Computed values

| Compound | Case | Functional | Remark | Result |
|---|---|---|---|---|
| migration of Sn atoms through the bulk ruthenium lattice | - | GGA-PBEsol | the same calculation in r2SCAN missed its lab check | energy of substitutional Sn relative to the lowest-energy Sn configuration there 0.00 eV; energy difference between the substitutional Sn–vacancy pair on Ru sites and the most stable state of Sn there 2.44 eV |
| Sn diffusion along the coincidence interface of Cu(111) with C-terminated 3C-SiC(-1-1-1) | 13:9 coincidence cell, rotation angle 13.9°, SiC strained by -1.4% and -1.4% | GGA-PBEsol | the same calculation in r2SCAN missed its lab check; an idealized interface | energy of substitutional Sn relative to the lowest-energy Sn configuration there 0.00 eV; energy difference between the substitutional Sn–vacancy pair on Cu sites and the most stable state of Sn there 0.44 eV |